DFT results

Formula & Space group & System & Method & Remark & Result \\
\hline
α-Al2O3 & R-3c & In on Al's site, charge +1, spin 1/2, about C1 symmetry, nucleus: Al with 6 O at 1.82 to 2.00 Å, 1.86 Å from the atom with the most spin & PBEsol on HSE06 geometries & - & ²⁷Al CQ -3.20 MHz; Voronoi spin population of the atom -0.004 electrons \\
AlN & - & hydrogen–vacancy defect pair (H_{i}–v_{Al}), charge +1, spin 3/2, about Cs symmetry, nucleus: Al with 4 N at 1.87 to 1.90 Å, 1.9 Å from the atom with the most spin, mean of 2 alike & PBEsol on HSE06 geometries & a state with opposed spins is lower; the ground state is unsure & ²⁷Al CQ 4.40 MHz; Voronoi spin population of the atom 0.003 electrons \\
anatase TiO2 & I41/amd & Al on Ti's site, charge 0, spin 1/2, about Cs symmetry, nucleus: Al with 6 O at 1.85 to 1.94 Å, part of the defect, 1.94 Å from the atom with the most spin & HSE06 & a lower, rearranged state exists & ²⁷Al CQ 1.35 MHz; ηQ 0.74; Voronoi spin population of the atom -0.006 electrons; s contribution to the site's PAW-sphere spin magnetisation -0.002 electrons; p-orbital spin population in the atom's PAW sphere -0.004 electrons; integrated d spin density inside the atomic PAW sphere -0.002 electrons \\
rutile GeO2 & P42/mnm & substitutional aluminum on the germanium site, charge 0, spin 1/2, about Cs symmetry, nucleus: Al with 6 O at 1.83 to 1.97 Å, part of the defect, 1.97 Å from the atom with the most spin & PBEsol on HSE06 geometries & - & ²⁷Al CQ -4.23 MHz; Voronoi spin population of the atom -0.004 electrons \\
alpha-quartz SiO2 & P3221 & Al on Si's site next to N on O's site, charge 0, spin 1, about C1 symmetry, nucleus: Al with 3 O at 1.69 to 1.70 Å and 1 N at 1.93 Å, part of the defect, 1.93 Å from the atom with the most spin & PBEsol on HSE06 geometries & - & ²⁷Al CQ 15.2 MHz; Voronoi spin population of the atom -0.003 electrons \\
Si & - & aluminum interstitial, charge +2, spin 1/2, about Td symmetry, nucleus: Al with 10 Si at 2.48 to 2.77 Å, part of the defect and with the most spin & HSE06 & - & ²⁷Al CQ 0.00 MHz; Voronoi spin population of the atom 0.225 electrons; s contribution to the site's PAW-sphere spin magnetisation 0.147 electrons; p-orbital spin population in the atom's PAW sphere 0.011 electrons; integrated d spin density inside the atomic PAW sphere 0.001 electrons \\
HfO4Zr & Pc & substitutional aluminum on the zirconium site, polar orthorhombic phase, Hf and Zr in alternate (001) planes, charge +1, spin 1, about C1 symmetry, nucleus: Al with 6 O at 1.90 to 2.03 Å, part of the defect, 1.95 Å from the atom with the most spin & DD-PBE0 on HSE06 geometries & a lower, rearranged state exists & ²⁷Al CQ 6.25 MHz; Voronoi spin population of the atom -0.015 electrons \\
monoclinic HfO2 & P21/c & fluorine–aluminum defect pair (F_{i}–Al_{Hf}), charge -1, spin 1/2, about C1 symmetry, nucleus: Al with 5 O at 1.83 to 2.13 Å, part of the defect, 3.58 Å from the atom with the most spin & DD-PBE0 on HSE06 geometries & this charge is never the stable one & ²⁷Al CQ 7.01 MHz; Voronoi spin population of the atom 0.000 electrons \\